DFT results

When the Σ41 (443)[1-10] symmetric tilt grain boundary in fcc Cu is calculated with r²SCAN (remark: not checked against measurements; a lower structure may exist; may depend on the cell's size), the work of separation, W_sep is 2.77 J m-2.
When the (20-25) TB in WC (WC type) is calculated with r²SCAN (remark: not checked against measurements; a lower structure may exist; the work of separation may be too high; may not be converged), the work of separation, W_sep is 6.54 J m-2.